stibnite (antimony sulfide), Ir incorporated on the Sb sublattice (Ir_Sb) (3-fold site), 1 in every 24 substituted | rev-vdW-DF2 | theoretical largest Eg near the Fermi energy 0.921 eV | theoretical E_gap (HOMO-LUMO) 0.921 eV; vs measured: undoped Sb2S3 (Pnma): band gap = 1.7 eV (0 K)
monoclinic Hf2ZrSnSe8 (P2/m, monoclinic), neutral interstitial Li atom (Li_i), 24-atom supercell | HISS | N(E) within ~0.4 eV of EF 0.136 states/eV per atom